crystal	case	functional	remark	result
AbA/BcB/AbA/BaB/AbA-stacked 5-layer MoS2	bottom-up stacking notation, uppercase anions	rev-vdW-DF2	not checked against measurements	atom-averaged electrostatic potential of layer 2 minus that of layer 1 (counting from the bottom) -51.3 mV; atom-averaged electrostatic potential of layer 3 minus that of layer 2 (counting from the bottom) 60.1 mV; atom-averaged electrostatic potential of layer 4 minus that of layer 3 (counting from the bottom) -0.4 mV; atom-averaged electrostatic potential of layer 5 minus that of layer 4 (counting from the bottom) -8.7 mV
3-layer MoSe2 with AbA BcB CbC stacking	bottom-up stacking notation, uppercase anions	rev-vdW-DF2	not checked against measurements	atom-averaged electrostatic potential of layer 2 minus that of layer 1 (counting from the bottom) -42.4 mV; atom-averaged electrostatic potential of layer 3 minus that of layer 2 (counting from the bottom) -11.5 mV
4-layer stack of BN in Ab Ca Ab Ba stacking	bottom-up stacking notation, uppercase anions	LDA	not checked against measurements	atom-averaged electrostatic potential of layer 2 minus that of layer 1 (counting from the bottom) -126.4 mV; atom-averaged electrostatic potential of layer 3 minus that of layer 2 (counting from the bottom) 140.1 mV; atom-averaged electrostatic potential of layer 4 minus that of layer 3 (counting from the bottom) -12.7 mV
a stack of α-In2Se3-type Ga2Se3 (fourfold side up), α-In2Se3-type Ga2Se3 (fourfold side down) and α-In2Se3-type Ga2Se3 (fourfold side down) (bottom to top) in AcBbA BaAcB AbBcA stacking	sites lettered from the bottom, anions in capitals	rev-vdW-DF2 with spin-orbit coupling	not checked against measurements; rough, as the gap is nearly or fully closed	atom-averaged electrostatic potential of layer 2 minus that of layer 1 (counting from the bottom) 106.5 mV; atom-averaged electrostatic potential of layer 3 minus that of layer 2 (counting from the bottom) -789.4 mV
a 3-layer stack of GaSe in AbbA CaaC AccA stacking	sites lettered from the bottom, anions in capitals	optB86b-vdW	not checked against measurements	atom-averaged electrostatic potential of layer 2 minus that of layer 1 (counting from the bottom) 34.5 mV; atom-averaged electrostatic potential of layer 3 minus that of layer 2 (counting from the bottom) -10.8 mV
few-layer WS2 (N = 4, stacking order AbA BcB CbC BcB)	bottom-up stacking notation, uppercase anions	optB86b-vdW	not checked against measurements	atom-averaged electrostatic potential of layer 2 minus that of layer 1 (counting from the bottom) -49.8 mV; atom-averaged electrostatic potential of layer 3 minus that of layer 2 (counting from the bottom) -0.8 mV; atom-averaged electrostatic potential of layer 4 minus that of layer 3 (counting from the bottom) -7.2 mV
a 4-layer stack of InSe in AbbA BccB CaaC AbbA stacking	sites lettered from the bottom, anions in capitals	rev-vdW-DF2	not checked against measurements	atom-averaged electrostatic potential of layer 2 minus that of layer 1 (counting from the bottom) 13.0 mV; atom-averaged electrostatic potential of layer 3 minus that of layer 2 (counting from the bottom) -6.2 mV; atom-averaged electrostatic potential of layer 4 minus that of layer 3 (counting from the bottom) -27.9 mV
3-layer H-phase MoTe2 with the stacking sequence AbA-BaB-AbA	bottom-up stacking notation, uppercase anions	rev-vdW-DF2 with spin-orbit coupling	not checked against measurements	atom-averaged electrostatic potential of layer 2 minus that of layer 1 (counting from the bottom) 8.3 mV; atom-averaged electrostatic potential of layer 3 minus that of layer 2 (counting from the bottom) -8.3 mV
3-layer stack of MoSi2N4 in AbBcBbA CaAbAaC AbBcBbA stacking	bottom-up stacking notation, uppercase anions	r²SCAN+rVV10	not checked against measurements	atom-averaged electrostatic potential of layer 2 minus that of layer 1 (counting from the bottom) -122.3 mV; interlayer electron transfer from layer 1 up to layer 2 2.64 ×10¹² cm⁻²; atom-averaged electrostatic potential of layer 3 minus that of layer 2 (counting from the bottom) 122.3 mV; interlayer electron transfer from layer 2 up to layer 3 -2.64 ×10¹² cm⁻²
a 5-layer stack of WSe2 in AbA BaB AcA BaB AbA stacking	sites lettered from the bottom, anions in capitals	optB86b-vdW	not checked against measurements	atom-averaged electrostatic potential of layer 2 minus that of layer 1 (counting from the bottom) 8.2 mV; atom-averaged electrostatic potential of layer 3 minus that of layer 2 (counting from the bottom) -48.0 mV; atom-averaged electrostatic potential of layer 4 minus that of layer 3 (counting from the bottom) 48.0 mV; atom-averaged electrostatic potential of layer 5 minus that of layer 4 (counting from the bottom) -8.2 mV
stack of α-In2Se3 (fourfold side down), α-In2Se3 (fourfold side down) and α-In2Se3 (fourfold side up) (bottom to top) in AbBcA CaAbC BaCcB stacking	bottom-up stacking notation, uppercase anions	r²SCAN+rVV10	not checked against measurements; rough, as the gap is nearly or fully closed	atom-averaged electrostatic potential of layer 2 minus that of layer 1 (counting from the bottom) -1130.2 mV; interlayer electron transfer from layer 1 up to layer 2 -5.33 ×10¹² cm⁻²; atom-averaged electrostatic potential of layer 3 minus that of layer 2 (counting from the bottom) 34.4 mV; interlayer electron transfer from layer 2 up to layer 3 -0.62 ×10¹² cm⁻²